First-principles data

1T-HfS<sub>2</sub> (P-3m1, no. 164), silver in an interstitial position (Ag<sub>i</sub>)
functional: r2SCAN+rVV10
Bader charge on Ag for defect charge state q = +1: 0.52 e

first intermediate in solution-phase (aqueous) Si-N bond cleavage of Si(OH)<sub>3</sub>-NHSi(NH<sub>2</sub>)<sub>3</sub>, a Si₃N₄ cluster model, by HF together with H<sub>3</sub>O⁺, 3 further explicit waters, etchant at 1 mol/L, its parts already together, associative path; at this point: adduct
functional: ωB97M-V/SMD//B3LYP-D4
Si-N WBO (bond to leaving group): 0.67
intrinsic atomic orbital partial charge on the central silicon atom: 1.88 e
IAO charge on the leaving N: -1.18 e
Si-F WBO (newly formed bond): 0.47

zinc-blende BP, copper substitutional on boron, [defect] = 1×10²⁰ cm⁻³, q = -2, ignoring scattering from mobile carriers
functional: PBEsol (partly with r2SCAN force constants) + T-matrix and Boltzmann transport
remark: the same calculation in r2SCAN missed its lab check on dopants that give free carriers; from a small supercell, whose images affect the defect strongly
κ<sub>lat</sub>(200 K): 251 W/mK
κ<sub>lat</sub>(400 K): 121 W/mK
κ<sub>lat</sub>(600 K): 86.6 W/mK

α-cristobalite SiO<sub>2</sub>(101) at a hydroxyl coverage of 4.9 nm⁻² (one OH per silanol Si), reaction O-InMe2* + tBuOH → O-InMe(OtBu)* + CH4 (co-reactant's ligand exchange; following O-H* + InMe3 → O-InMe2* + CH4; the grafted In is bonded to one O and one OH of the surface), computational cell spanning 1.63 nm^2
functional: rev-vdW-DF2//r2SCAN+rVV10
remark: not checked against measurements
reactant adsorption energy (negative if bound): -0.96 eV
ΔE from infinitely separated reactants to infinitely separated products: -1.04 eV
E(adsorbed products before desorption) − E(separated reactants): -1.19 eV
desorption energy of the gas-phase product: 0.15 eV

Ti at the Σ5 CSL twist boundary on the (001) plane of fcc Cu, 1.56 solute atoms/nm²
functional: RPBE
remark: the same calculation in r2SCAN missed its lab check
most negative segregation energy among the sites, from the most stable site in bulk Cu (negative = attractive): -0.22 eV

near-interfacial H_i defect in the Al<sub>2</sub>O<sub>3</sub>-on-4H-SiC(0001) structure, 4.6 Å into a-Al<sub>2</sub>O<sub>3</sub> from interface 2 (C-face 4H-SiC(000-1)/Al<sub>2</sub>O<sub>3</sub>), coordinated by 1 O in charge state +1, by 1 O in charge state -1
functional: HSE
remark: one site in one model; includes a wider rearrangement of the stack; involves a charge that breaks a bond of the interface's own; the H stays a proton, with its electrons on the stack's own atoms; not converged with the cell's size; its depth differs with its charge; this method missed its lab check
+1/-1 trap level above the valence band edge of 4H-SiC: 0.66 eV
thermodynamic charge-transition level ε(+1/-1) below the conduction-band minimum of 4H-SiC: 2.48 eV
ε(+1/-1) − E<sub>VBM</sub>, a-Al<sub>2</sub>O<sub>3</sub>: 2.69 eV
conduction band minimum of amorphous Al<sub>2</sub>O<sub>3</sub> minus the (+1/-1) charge transition level: 2.75 eV

Si-C bond oxidation of Si(OH)<sub>2</sub>F-CH<sub>2</sub>SiH<sub>3</sub> (cluster model for SiC or SiCO) by aqueous H<sub>2</sub>SO<sub>5</sub>, 3 more explicit waters, c(etchant) = 1 mol/L, etchant preassembled, oxidation in multiple steps
functional: ωB97M-V/C-PCM//B3LYP-D4
remark: this method missed its lab check; probably too high, as this functional overestimates saddles with a long O-O bond
Gibbs free energy barrier at 25 °C (largest rise from the reactants or any preceding minimum): 147.5 kJ mol⁻¹
log10 of the pseudo-first-order Eyring rate constant per bond in s⁻¹ at 25 °C and 1 mol/L preassociated etchant: -13.0

SiO<sub>2</sub> on the polar planes of SiC (4H polytype), C atom (bonded to 4 Si at 1.79 to 1.86 Å; 2.5 Å from the defect's centre; 1.6 Å into the 4H-SiC from the interface at the Si face (0001) of 4H-SiC) at a C dangling bond (backed by three Si, a C adatom over a second-layer C) with N in place of the C (charge -1; spin moment 1 μB; 0.3 Å into the amorphous SiO2 from the interface at the Si face (0001) of 4H-SiC) in a stack
functional: PBEsol ΔSCF on HSE06 geometries
remark: atoms' shifts narrowly missed their lab check; one small model of the interface; its carriers may lie in a trap of the stack's own; atoms move off their sites
C 1s initial-state shift referenced to the same atom without the defect: 0.20 eV
final-state (screening) contribution to the C 1s binding energy shift relative to the same atom in the defect-free structure: -0.09 eV